Interstitial Pd in MgZn3Se4 [P-43m] (an ordered alloy) was studied in DD-RSH-CAM, where its minimum Pd–Zn interatomic distance in charge state +2 equals 2.74 Å, its minimum Pd–Zn interatomic distance in charge state +1 equals 2.66 Å and its minimum Pd–Se interatomic distance in charge state 0 equals 2.63 Å.